a (100)-oriented PbCdS₂ surface in Pmn2₁ (slab thickness = 7.7 Å) was studied in HSE06, where its ionization energy equals 5.7 eV.
Na₃BSe₃ in C2/c was studied in PET-OMat-S (machine-learned potential), where its shear modulus (Hill average) equals 10.70 GPa, its Young's modulus (Hill average) equals 26.12 GPa, its highest zone-centre vibration of the computed cell equals 672.8 cm⁻¹, its Poisson's ratio (Hill average) equals 0.221, its longitudinal speed of sound in a polycrystal equals 3.113 km/s and its transverse speed of sound in a polycrystal equals 1.863 km/s.
Within PBEsol, L12 CuPd₃ is found to have a volume of 14 Å³ per atom.
Within PBEsol, neutral interstitial H in TaSiAs in P4/nmm (24-atom cell, chemical potentials of the pure elements) (remark: doubtful: it includes the strain energy of another functional's geometry) is found to have a formation energy of 1.1 eV.
Within PBEsol, Rb₂LiAu₃ in P3̄m1 (remark: doubtful: it includes the strain energy of another functional's geometry) is found to have a formation energy of -0.2 eV per atom.
Within LDA, P at the N position (site 3 of 6) in AlB₅N₆ in Cm (site fraction 1/24) is found to have a lattice constant a of 13.92 Å, a lattice constant b of 2.645 Å, a lattice constant c of 4.363 Å, a mean distance from the doped site to its 4 nearest neighbours of 1.833 Å and a change in volume per atom of 3.439 %.
Within PBE+D3(BJ), a neutral missing S atom (site 4 of 8) in ordered ZrW₀.₅Mo₀.₅S₄ in P3m1 (simulation box of 36 atoms) (remark: doubtful: the average over energy may be far from the value at the Fermi level itself, and can even change the other way) is found to have a density of states within about 0.4 eV of the Fermi level of 0.203 states/eV per atom.
Within r2SCAN, Ba3SrAl2Nb2O12 in I4mm is found to have a volume of 13 Å³ per atom.